{"formula": "monoclinic hafnium(IV) oxide", "sg": "No. 14", "case": "Ta substituting for Hf (Ta_Hf), charge 0, spin 1/2, about C1 symmetry, nucleus: Hf with 7 O at 2.04 to 2.26 Å, 3.29 Å from the atom with the most spin", "xc": "PBEsol on HSE06 geometries", "remark": "hardly checked against measurements for such a metal; the isotropic part lacks core polarization", "isotropic hyperfine coupling constant of ¹⁷⁷Hf [MHz]": 4.99, "axial part (A∥ − A_iso)/2 of the ¹⁷⁷Hf hyperfine tensor [MHz]": 0.23}
{"formula": "HfZrO4", "sg": "Pc", "case": "F on O's site next to a vacancy of O, polar orthorhombic phase, Hf and Zr in alternate (001) planes, charge 0, spin 1/2, on the O site with 2 Hf and 1 Zr at a mean 2.11 Å and the O site with 2 Hf and 2 Zr at a mean 2.19 Å, about C1 symmetry, nucleus: Hf with 6 O at 2.07 to 2.38 Å, 3.27 Å from the atom with the most spin", "xc": "PBEsol on HSE06 geometries", "remark": "hardly checked against measurements for such a metal; the orbital term is left out, and may be large; the isotropic part lacks core polarization", "isotropic hyperfine coupling constant of ¹⁷⁷Hf [MHz]": 2.60, "axial part (A∥ − A_iso)/2 of the ¹⁷⁷Hf hyperfine tensor [MHz]": 3.75}
{"formula": "zircon-type hafnium(IV) silicate", "case": "N substituting for O (N_O), charge 0, spin 1/2, about Cs symmetry, nucleus: Hf with 7 O at 2.10 to 2.29 Å and 1 N at 2.16 Å, 2.16 Å from the atom with the most spin", "xc": "DD-PBE0 on HSE06 geometries", "remark": "the isotropic part lacks core polarization", "isotropic hyperfine coupling constant of ¹⁷⁷Hf [MHz]": -23.5, "axial part (A∥ − A_iso)/2 of the ¹⁷⁷Hf hyperfine tensor [MHz]": -1.19}